Simulation summary

compound	symmetry	system	functional	remark	result
L12 Ni₃Ge	-	-	optB86b-vdW	-	density of states within about 0.4 eV of the Fermi level 0.692 states/eV per atom
Au₃Pd	P6₃/mmc, hexagonal	Co substitutional on Pd (CoPd), 1 out of 6	HISS	-	density of states within about 0.4 eV of the Fermi level 0.228 states/eV per atom; spin polarisation near the Fermi level 0.59 %; net spin moment of the cell 2.052 μB; largest spin moment on one atom 2.028 μB
TaSi₃C₄	Amm2, orthorhombic	Sc substitutional on Ta (ScTa), 1 out of 4	DFT (r2SCAN)	-	density of states within about 0.4 eV of the Fermi level 0.198 states/eV per atom
LaBaO	P4/nmm, tetragonal	neutral vacant O site (VO), cell size N_atoms = 24	DFT-PBEsol	doubtful: it relaxed to a cell whose proportions differ from the given one's by over 8%	density of states within about 0.4 eV of the Fermi level 1.291 states/eV per atom
GaNi₂O₄	I4₁/amd, tetragonal	Pt substitutional on Ni (PtNi), 1 out of 8	AM05	-	density of states within about 0.4 eV of the Fermi level 0.536 states/eV per atom; spin polarisation near the Fermi level 19.17 %; net spin moment of the cell 12.03 μB; largest spin moment on one atom 1.431 μB
FeCuSb	R3m, rhombohedral	Co substitutional on Cu (CoCu) (8-fold site), 1 out of 8	DFT-PBEsol	-	density of states within about 0.4 eV of the Fermi level 0.665 states/eV per atom; spin polarisation near the Fermi level -14.57 %; largest spin moment on one atom 2.597 μB
TaNb2MoS8	P-6m2	neutral S vacancy (site 4 of 4), 48-atom cell	r²SCAN+rVV10	-	density of states within about 0.4 eV of the Fermi level 0.299 states/eV per atom; spin polarisation near the Fermi level -32.92 %; net spin moment of the cell 6.515 μB; largest spin moment on one atom 0.491 μB
Pd₂Ca₂Si	Fdd2, orthorhombic	Sc substitutional on Ca (ScCa), 1 out of 12	DFT-PBEsol	-	density of states within about 0.4 eV of the Fermi level 0.489 states/eV per atom
Ni₄Pt₃Co	P4/mmm, tetragonal	-	DFT-PBEsol	-	density of states within about 0.4 eV of the Fermi level 1.411 states/eV per atom; spin polarisation near the Fermi level -43.88 %; shear modulus (Hill average) 104.2 GPa; Young's modulus (Hill average) 274.1 GPa; elastic constant C11 413.7 GPa; elastic constant C12 150.7 GPa
Ni₅Rh₂Ir	I4/mmm, tetragonal	neutral Rh antisite on the Ir site (RhIr), cell size N_atoms = 32	DFT (r2SCAN)	-	density of states within about 0.4 eV of the Fermi level 1.170 states/eV per atom; spin polarisation near the Fermi level -45.34 %; net spin moment of the cell 26.09 μB; largest spin moment on one atom 0.991 μB
Cu₂Au₈Mn	C2/m, monoclinic	-	AM05	-	density of states within about 0.4 eV of the Fermi level 0.307 states/eV per atom; spin polarisation near the Fermi level -8.34 %; largest spin moment on one atom 3.943 μB
orthorhombic VCaO₃	-	(100) face, 10.6 Å slab	DFT-PBEsol	-	density of states within about 0.4 eV of the Fermi level 0.420 states/eV per atom; spin polarisation near the Fermi level 22.79 %; largest spin moment on one atom 0.395 μB
In₆SrBa₄	P6̄m2, hexagonal	-	hybrid DFT (HSE06)	-	density of states within about 0.4 eV of the Fermi level 0.591 states/eV per atom
CuBa₂PoO₆	Fm3̄m, cubic	neutral Cu antisite on the Po site (CuPo), cell size N_atoms = 40	DFT-PBEsol	-	density of states within about 0.4 eV of the Fermi level 0.451 states/eV per atom
Pd₉TiTe₂	P4/mmm, tetragonal	-	DFT-PBEsol	-	density of states within about 0.4 eV of the Fermi level 0.760 states/eV per atom
In₃AuCo	P3m1, trigonal	-	hybrid DFT (HSE06)	-	density of states within about 0.4 eV of the Fermi level 0.274 states/eV per atom